Calculated properties

At the DFT (r2SCAN) level, VSi2 (Fddd, #70) (spin-orbit: if heavy) shows a logarithmic mean energy of the phonons that couple of 33.7 meV and a product of λ and the phonons' mean square energy in r2SCAN, with any correction for spin-orbit coupling of 366 meV². According to r²SCAN0, CaLu2O4 (Fd-3m) has a computed band gap of 6.51 eV.